Formula	Space group	Method	Calculated band-gap energy [eV]	lab value
MgZn3Se4	No. 8	DFT-PBE	1.39	-
B2 AgZn	-	PBE+D3	0.00	AgZn (phase not stated): band gap 0 eV (metallic, no gap)